Simulation summary

crystal; symmetry; case; method; remark; result; measured
cubic BZO; #221; -; AM05; doubtful; hole mass (harmonic mean over directions) 1.181 m_e; -
orthorhombic YPb2TaO6; #38; -; PW91; doubtful; hole mass (harmonic mean over directions) 0.905 m_e; -
WTeO6; P4mm; -; revTPSS; doubtful; hole mass (harmonic mean over directions) 1.440 m_e; -
triclinic Cd4Si3GeN8; #1; -; LAK; -; hole mass (harmonic mean over directions) 1.104 m_e; -
rutile titania; #136; +0.75% isotropic strain within the (001) plane; GFN1-xTB (tight binding); -; "hole mass (harmonic mean over directions) 0.876 m_e; energy relative to the unstrained cell 0.741 meV/atom; mean in-plane stress, positive in tension 1.694 GPa"; unstrained TiO2 (anatase, I41/amd): hole mass 0.8 m_e (298 K)
trigonal MgZnO2; #156; -2% isotropic strain within the (10-10) plane; GLLB-SC; doubtful; hole mass (harmonic mean over directions) 1.050 m_e; -
monoclinic K2Sn2Se5; #15; at a pressure of 4.5 GPa; DFT (LDA); -; hole mass (harmonic mean over directions) 0.654 m_e; -
rhombohedral BiAlO3; #160; -; TPSS; -; hole mass (harmonic mean over directions) 1.388 m_e; -
rhombohedral MgTeO; #146; -; DFT (r2SCAN); -; hole mass (harmonic mean over directions) 0.626 m_e; -
trigonal Zn4TeSSe2; #156; +2% isotropic strain within the (0001) plane; DFT (r2SCAN); -; "hole mass (harmonic mean over directions) 0.326 m_e; energy relative to the unstrained cell 7.104 meV/atom; mean in-plane stress, positive in tension 2.420 GPa"; -
rhombohedral Mg2PCl; #160; -; DFT-PBE; doubtful: the gap is so narrow that the bands may be inverted; hole mass (harmonic mean over directions) 0.345 m_e; -
monoclinic Sn2GeSi7; #8; -; DFT-PBE; -; hole mass (harmonic mean over directions) 0.153 m_e; -
rhombohedral silver tantalate (AgTaO3); #167; uniaxially strained by -0.75% along [0001]; revTPSS; -; "hole mass (harmonic mean over directions) 1.837 m_e; energy relative to the unstrained cell 0.403 meV/atom; uniaxial stress, positive in tension -1.193 GPa"; -
orthorhombic GeTeO4; #65; at a pressure of 5 GPa; DFT-PBEsol; -; hole mass (harmonic mean over directions) 0.563 m_e; -
cubic cobalt antimony sulfide (CoSbS); #198; -0.8% isotropic strain within the (001) plane; DFT-PBEsol; doubtful; hole mass (harmonic mean over directions) 0.467 m_e; -
orthorhombic NbVS5; #31; -; PBE+U; doubtful; hole mass (harmonic mean over directions) 0.890 m_e; -